DFT results

Formula & Space group & Functional & Density of states at the Fermi level [per eV per atom] \\
\hline
In1 Sc1 Y1 & I4mm, #107 & r²SCAN & 0.51 \\
In3 Sb1 Te2 & I4/mmm, #139 & r2SCAN+rVV10 & 0.29 \\
Al2 Ba1 In2 & I4/mmm, #139 & r²SCAN & 0.20 \\
Sn3SeS2 & Immm & r2SCAN+rVV10 & 0.015 \\
Ca2 Ir1 N1 Zn1 & P4/mmm, #123 & r²SCAN & 0.25 \\
Al1 Si1 Zr2 & P2₁/m, #11 & r²SCAN & 0.46 \\
Au1 In8 Sn2 & C2/m, #12 & r²SCAN & 0.43 \\
Ag3 Br6 I2 Th1 & C2/m, #12 & r2SCAN+rVV10 & 0.59 \\